{"compound": "low-temperature argyrodite Li6PS5I", "method": "DFT-r2SCAN", "volume [Å³ per atom]": 20}
{"compound": "CoBa2SbO6", "space_group": "I4/mmm, tetragonal", "method": "r²SCAN+U", "volume [Å³ per atom]": 13}